First-principles data

Compound, Space group, Method, r2SCAN-calculated gap in the absence of spin-orbit effects [eV]
Na2Y2B2TeO10, P21/c, r2SCAN, 3.91